Simulation summary

[WC] NbCu2Al (#194): calculated E_g = 0.00 eV
[SevenNet-0 (machine-learned potential)] CsTlSe (#129) (remark: doubtful: it relaxed to a cell whose proportions differ from the given one's by over 8%; without LO-TO splitting): highest optical phonon frequency at Γ = 112 1/cm
[PBEsol] Zr2FeIr (#123): bulk modulus B_0 = 183 GPa
[HSE06] PbZrO3 (P21/m): calculated direct band gap = 4.121 eV